Computed values

Calculations on NEt3 adsorbed on bare α-MoO3(010) (adsorbed without dissociation, 0.77/nm²) with r²SCAN+rVV10 (remark: the gap nearly closes, so it's sensitive to the cell and method) yield a shortest nonbonded distance from adsorbate H to surface O of 2.32 Å, a largest change in C-N bond length on adsorption of -0.018 Å, a largest change in C-H bond length on adsorption of -0.013 Å and a largest change in C-C bond length on adsorption of 0.010 Å.
With r²SCAN+rVV10, we obtain for CHF3 adsorbed on amorphous SiO2 with 4.1 OH per nm² (coverage 0.69 per nm², intact) (remark: one small patch, and a learned potential made the glass; the surface is metastable, as it has a lower form) a shortest nonbonded distance from adsorbate H to surface O of 2.52 Å, a largest change in C-F bond length on adsorption of 0.008 Å and a largest change in C-H bond length on adsorption of 0.000 Å.
With r²SCAN+rVV10, we obtain for SiMe2Cl2 adsorbed on amorphous Al2O3 with 7.2 OH per nm² (coverage 0.90 per nm², intact) (remark: one small patch, and a learned potential made the glass; the surface is metastable, as it has a lower form; at best metastable, as a reacted form is lower in r2SCAN+rVV10) a shortest nonbonded distance from adsorbate H to surface O of 2.14 Å, a largest change in Si-Cl bond length on adsorption of 0.025 Å and a largest change in Si-C bond length on adsorption of -0.016 Å.
Calculations on CoCp2 adsorbed on hydroxylated rutile SnO2(110), with 4.7 terminal OH and 4.7 bridging OH per nm² (coverage 0.78 per nm², intact) with r²SCAN+rVV10 (remark: a self-trapped state could be lower; the gap nearly closes, so it's sensitive to the cell and method) yield a shortest nonbonded distance from adsorbate H to surface O of 2.34 Å, a largest change in Co-C bond length on adsorption of -0.107 Å and a largest change in C-C bond length on adsorption of 0.019 Å.
Calculations on SiMe4 adsorbed on 4H-SiC(0001), with one OH on each top Si atom (coverage 1.02 per nm², intact) with r²SCAN+rVV10 (remark: an idealized termination) yield a shortest nonbonded distance from adsorbate H to surface O of 2.48 Å.